Within r²SCAN on r²SCAN+rVV10 geometries, reacted BrF3 (split into Br (on Cu) and 3 × F (on Cu)) on pristine Cu(111) (coverage 1.14 × 10¹⁴ cm⁻²) (remark: other products may be lower) is found to have an adsorbate-modified work function of 5.49 eV.